First-principles data

Calculations on 2D ZrOI2 (monolayer, NbOI2 prototype) (relaxed from a polar start) with PBEsol (remark: not checked against measurements; it has no polar well) yield a lattice constant along the M–O chain axis of 3.973 Å, a lattice parameter along the halide-bridged direction of 8.175 Å, a distance between the top and bottom atomic planes of 4.17 Å and a metal dimerisation, long minus short metal-metal distance across the halogen bridges of 0.000 Å.